hexagonal TaB2, (11-20) face, film 4.6 angstroms in thickness | PBEsol | density of states N(E) averaged over approximately E_F ± 0.2 eV: 0.322 states/eV per atom
CrTiP (P-62m) | PBE | density of states N(E) averaged over approximately E_F ± 0.2 eV: 0.551 states/eV per atom
MoSi2C3 (Imm2) | PBEsol | density of states N(E) averaged over approximately E_F ± 0.2 eV: 0.467 states/eV per atom
PdSe2 (Pa-3), (001) face, film 6.2 angstroms in thickness | LDA (remark: doubtful) | density of states N(E) averaged over approximately E_F ± 0.2 eV: 0.314 states/eV per atom
MoCoNiCu (I-4m2), (100) surface, 5.4 Å film | AM05 | density of states N(E) averaged over approximately E_F ± 0.2 eV: 1.348 states/eV per atom
hcp Rh, (10-11) face, film 10.3 angstroms in thickness | PBEsol | density of states N(E) averaged over approximately E_F ± 0.2 eV: 1.705 states/eV per atom
Ti2CN (R-3m) | r2SCAN | density of states N(E) averaged over approximately E_F ± 0.2 eV: 0.302 states/eV per atom
MoNbSe4 (Pmma), two-dimensional (2D) nanosheet, 4L | PBE+D3(BJ) (remark: doubtful: the cell may not be fully relaxed) | density of states N(E) averaged over approximately E_F ± 0.2 eV: 0.620 states/eV per atom
NiMnTe2 (R3m) | LDA | density of states N(E) averaged over approximately E_F ± 0.2 eV: 0.473 states/eV per atom | average Fermi velocity: 4.247 10⁵ m/s | spin polarization near E_F: 33.47 % | maximum spin magnetic moment on a single atom: 3.694 Bohr magnetons
Pt2Mo-type Ni2V, (110) face, film 10.2 angstroms in thickness | LDA | density of states N(E) averaged over approximately E_F ± 0.2 eV: 0.916 states/eV per atom
NiCoSi2 (P21), (100) face, film 8.8 angstroms in thickness | r2SCAN+rVV10 | density of states N(E) averaged over approximately E_F ± 0.2 eV: 0.528 states/eV per atom
CrB-type SrSi, (001) face, film 12.1 angstroms in thickness | PBEsol (remark: doubtful) | density of states N(E) averaged over approximately E_F ± 0.2 eV: 0.251 states/eV per atom
Li5Sn2 (R-3m), (0001) surface, 19.8 Å film | LDA (VWN) | density of states N(E) averaged over approximately E_F ± 0.2 eV: 0.358 states/eV per atom
AuCu3-type Sn3Y (Pm-3m) | r2SCAN (remark: doubtful) | density of states N(E) averaged over approximately E_F ± 0.2 eV: 0.467 states/eV per atom
PbInPtNa (F-43m), (110) face, film 7.3 angstroms in thickness | LDA | density of states N(E) averaged over approximately E_F ± 0.2 eV: 0.497 states/eV per atom
Ag2Au3, (001) thin film, ~7 Å slab cut parallel to the {110} planes of the cubic parent structure | PBE | density of states N(E) averaged over approximately E_F ± 0.2 eV: 0.271 states/eV per atom
Sr2Pb3 (P4/mbm) | r2SCAN+D3(BJ) | density of states N(E) averaged over approximately E_F ± 0.2 eV: 0.543 states/eV per atom
Ta2ZrC3 (P-3m1), (10-10) face, film 11.0 angstroms in thickness | vdW-DF-cx | density of states N(E) averaged over approximately E_F ± 0.2 eV: 0.277 states/eV per atom
Fe2Co (Fmmm), (010) surface, 9.9 Å film | r2SCAN | density of states N(E) averaged over approximately E_F ± 0.2 eV: 0.541 states/eV per atom | spin polarization near E_F: -47.84 % | maximum spin magnetic moment on a single atom: 2.952 Bohr magnetons
orthorhombic PtSi (Pnma), (001) surface, 11.8 Å film | PW91 | density of states N(E) averaged over approximately E_F ± 0.2 eV: 0.279 states/eV per atom
CoNiSi2As2 (R3m), (11-20) surface, 6.1 Å film | PBE | density of states N(E) averaged over approximately E_F ± 0.2 eV: 0.595 states/eV per atom
Ge3Si2C (P3m1), (11-20) surface, 5.6 Å film | PBE+D3(BJ) | density of states N(E) averaged over approximately E_F ± 0.2 eV: 0.257 states/eV per atom
Ta4ZrC5 (Immm), (010) face, film 9.0 angstroms in thickness | PBE | density of states N(E) averaged over approximately E_F ± 0.2 eV: 0.276 states/eV per atom
PbGe (P3m1) | AM05 | density of states N(E) averaged over approximately E_F ± 0.2 eV: 0.398 states/eV per atom
TaTi (Cmmm), (100) face, film 8.1 angstroms in thickness | PBEsol | density of states N(E) averaged over approximately E_F ± 0.2 eV: 1.393 states/eV per atom
NiPdGe2 (P21/m), (010) face, film 5.3 angstroms in thickness | PBE | density of states N(E) averaged over approximately E_F ± 0.2 eV: 0.443 states/eV per atom
Au2Ni3 (R-3m), (10-11) face, film 9.4 angstroms in thickness | PBE | density of states N(E) averaged over approximately E_F ± 0.2 eV: 1.366 states/eV per atom | spin polarization near E_F: -70.20 % | maximum spin magnetic moment on a single atom: 0.780 Bohr magnetons
PdNb2S6 (C2/m), sheet, 2 layers | revPBE | density of states N(E) averaged over approximately E_F ± 0.2 eV: 0.168 states/eV per atom
Nb2CN (P-6m2) | optB88-vdW | density of states N(E) averaged over approximately E_F ± 0.2 eV: 0.495 states/eV per atom | average Fermi velocity: 3.685 10⁵ m/s
Pd2HgCoO4 (C2/m), (100) surface, 17.7 Å film | PBE | density of states N(E) averaged over approximately E_F ± 0.2 eV: 0.627 states/eV per atom
HfSeTe (P3m1), two-dimensional (2D) nanosheet, 2L | PBEsol | density of states N(E) averaged over approximately E_F ± 0.2 eV: 0.228 states/eV per atom
δ′-NbN, (10-10) face, film 12.8 angstroms in thickness | PBEsol | density of states N(E) averaged over approximately E_F ± 0.2 eV: 0.448 states/eV per atom